| Crystal | Symmetry | System | Functional | Remark | Result |
|---|---|---|---|---|---|
| hexagonal Ge2Sb2Te5 | P-3m1 | holes | HSE06 + SOC | - | peak τ-scaled power factor σS²/τ at 300 K under the constraint abs(S) ≥ 100 μV K⁻¹ 21 ×10¹⁰ W/(m K² s) |
| As2SeTe2 | R-3m | valence-band holes | r2SCAN + SOC | The undoped crystal's own electrons and holes change the coefficient by 10 μV/K or more up to 10¹⁸ per cm³ at 600 K and up to 10¹⁹ at 900 K, and the second set's often at heavier doping and lower temperature too. Those values, of which some even have their sign reversed, hang on the gap, and on giving electrons and holes the same relaxation time. r2SCAN usually makes a gap too narrow. HSE06 gives these bands a gap of 0.61 eV | maximum S²σ/τ at 900 K 110 ×10¹⁰ W/(m K² s) |
| Ag2O11Te4 | P-1 | mobile electrons | r2SCAN + SOC | - | peak τ-scaled power factor σS²/τ at 300 K under the constraint abs(S) ≥ 100 μV K⁻¹ 8.6 ×10¹⁰ W/(m K² s) |
| tetragonal Cu2S | - | mobile electrons | HSE06 + SOC | - | peak τ-scaled power factor σS²/τ at 600 K under the constraint abs(S) ≥ 100 μV K⁻¹ 14 ×10¹⁰ W/(m K² s) |
| GeOSe2Sr | P2_12_12_1 | mobile electrons | HSE06 + SOC | - | maximum S²σ/τ at 300 K 4.7 ×10¹⁰ W/(m K² s); maximum S²σ/τ at 600 K 10 ×10¹⁰ W/(m K² s); maximum S²σ/τ at 900 K 15 ×10¹⁰ W/(m K² s) |
| Mg2Al2Te2Se3 | P-3m1 | holes | HSE06 + SOC | - | peak τ-scaled power factor σS²/τ at 300 K under the constraint abs(S) ≥ 100 μV K⁻¹ 5.2 ×10¹⁰ W/(m K² s) |
| Ca2Ge7O16 | P-4b2 | holes | HSE06 + SOC | The holes are so heavy that they may hop rather than move in bands, which the calculation assumes | maximum S²σ/τ at 300 K 7.1 ×10¹⁰ W/(m K² s) |
| AlO4V | P-1 | mobile electrons | HSE06 + SOC | The electrons are so heavy that they may hop rather than move in bands, which the calculation assumes | maximum S²σ/τ at 300 K 3.8 ×10¹⁰ W/(m K² s); maximum S²σ/τ at 600 K 4.3 ×10¹⁰ W/(m K² s); maximum S²σ/τ at 900 K 4.2 ×10¹⁰ W/(m K² s) |
| CaFe2O4-type BaLa2O4 | - | valence-band holes | r2SCAN + SOC | - | maximum S²σ/τ at 300 K 7.7 ×10¹⁰ W/(m K² s); maximum S²σ/τ at 600 K 13 ×10¹⁰ W/(m K² s); maximum S²σ/τ at 900 K 14 ×10¹⁰ W/(m K² s) |
| LuO8RbS2 | P2/c | mobile electrons | HSE06 + SOC | - | maximum S²σ/τ at 600 K 10 ×10¹⁰ W/(m K² s); maximum S²σ/τ at 900 K 14 ×10¹⁰ W/(m K² s) |
| S4Y2Zn | Pnma | valence-band holes | r2SCAN + SOC | - | peak τ-scaled power factor σS²/τ at 300 K under the constraint abs(S) ≥ 100 μV K⁻¹ 7.6 ×10¹⁰ W/(m K² s) |
| AlBaGaSe4 | P4/nbm | mobile electrons | HSE06 + SOC | - | maximum S²σ/τ at 600 K 11 ×10¹⁰ W/(m K² s); maximum S²σ/τ at 900 K 22 ×10¹⁰ W/(m K² s) |